Computed values

Compound; Symmetry; Case; Theory; Electronic DOS in a window of about ±0.4 eV centered on the Fermi energy [states/eV per atom]
Al₃NiPt₂Hf₃; No. 157; neutral Pt vacancy (V_Pt), 27-site supercell; AM05; 0.426
tungsten diarsenide (WAs₂); No. 12; -; MS-PBEl; 0.392
YLaP₂; No. 123; neutral P vacancy (V_P) (next to 2 La and 4 Y), 32-site supercell; r2SCAN meta-GGA; 0.241
As₄Te₃; No. 12; -; optB88-vdW; 0.190
Pt₆Mg₂B; No. 123; neutral Mg vacancy (V_Mg), 36-site supercell; r2SCAN meta-GGA; 0.567
InMg₃; No. 194; -; AM05; 0.413
silver antimony telluride (AgSbTe₂); No. 164; neutral Te vacancy (V_Te) (next to 3 Ag and 3 Sb), 36-site supercell; optB88-vdW; 0.408
Al₃Cu₂NiHf₂Sc; No. 38; neutral Sc vacancy (V_Sc), 36-site supercell; HSE06 hybrid DFT; 0.480